Calculated properties

Q: What does r²SCAN+rVV10 give for the 237Np Mössbauer spectrum of Rb3Np2ZrSe6 [C2/m]?
A: The δ(Np) relative to NpAl2 is 23 mm/s.

Task: estimate the HSE06 result for SrP2O6 [P21/c, #14].
Answer: theoretical band gap 7.5 eV
Experimentally, SrP2O6 (amorphous) has an optical gap of 6.8 eV (metaphosphate glass, thin sample, edge at 180 nm, VUV transmission edge).

Q: What does r²SCAN+rVV10 give for Ba2N2Te [C2/m, #12]?
A: The average volume per atom is 28 Å³ per atom.

Q: What does r2SCAN give for LaMn2P2 [I4/mmm]?
A: The net spin moment is 0.0 Bohr magnetons per atom.

Q: What does HSE06 give for C4H7CdN3O6S [P-1]?
A: The theoretical band gap is 4.2 eV.

Task: estimate the r2SCAN result for Sc2Mg2Zn15 [R-3m, #166].
Answer: absorptive part of the interband relative permittivity at 3 eV 20 and absorptive part of the interband relative permittivity at 5 eV 4.3

Q: What does r2SCAN give for Mn5Si3-type Zr5Si3 [P63/mcm]?
A: The average interband dielectric loss factor ε″ over the 800–2500 nm band is 30.

Task: estimate the r²SCAN+U result for kukharenkoite Ba2Ce(CO3)3F.
Answer: VB1–VB2 splitting in the spin channel of the VBM 0.00 eV and depth of the opposite-spin valence-band top below the VBM 1.72 eV